Calculated properties

Formula	Symmetry	Case	Functional	Remark	Result
(1 0 0)-oriented rutile VO2 surface	-	9.1 Å thick	CHGNet 0.3.0 (machine-learned potential)	-	surface energy γ 0.48 J m⁻²
Pb3SnPdFe	No. 5	-	DFT-PBEsol	-	calculated density 11.56 g/cc; mean nearest-neighbour (NN) spacing 2.870 angstrom; cell length a 5.702 angstrom; cell length b 9.650 angstrom; length of lattice vector c 5.501 angstrom; lattice angle β of the conventional cell 121.0 deg
RuBiO3	No. 161	-	optB88-vdW	doubtful	density of electronic states g(E) within roughly 0.4 eV on either side of the Fermi level 0.632 states/eV per atom
Mo2C	Pbcn	(010) surface, 6.1 Å film	DFT-PBE	-	surface energy γ 3.01 J m⁻²
(0001)-oriented β-Ge3N4 surface	No. 176	4.6 Å thick	DFT-PBEsol	-	surface energy γ 2.23 J m⁻²
Cd5SSe4	No. 8	In substituting for Cd (site 2 of 5), site fraction 1/15	DFT-PBEsol	doubtful: the moment doesn't fit the electron count, so bands are partly filled on this k-mesh	net μ_spin per cell 0.549 Bohr magnetons; largest local magnetic moment (spin contribution) 0.066 Bohr magnetons
PdSb2	Pa-3	(001) surface, 6.5 Å film	PET-OMat-S (machine-learned potential)	-	surface energy γ 0.53 J m⁻²
(0 0 1)-oriented MgNaAs surface	No. 129	14.2 Å thick	HSE06@PBE	-	electron affinity 1.70 eV
(11-20)-oriented AlGaInAs3 surface	No. 156	8.3 Å thick	DFT-r2SCAN	-	IP 5.35 eV
Ge3C2	No. 8	-	DFT-PBE	-	density of electronic states g(E) within roughly 0.4 eV on either side of the Fermi level 0.103 states/eV per atom
AlMoB MAB phase	-	W substituting for Mo, 25% W doping	DFT-PBEsol	-	density of electronic states g(E) within roughly 0.4 eV on either side of the Fermi level 0.220 states/eV per atom
ZnCdMg2O4	No. 6	neutral Mg vacancy (site 2 of 2), (001) biaxial strain ε = +0.8% (indexed on the ordered crystal's axes), 32 atoms per cell	SCAN	-	net μ_spin per cell 2 Bohr magnetons; largest local magnetic moment (spin contribution) 0.377 Bohr magnetons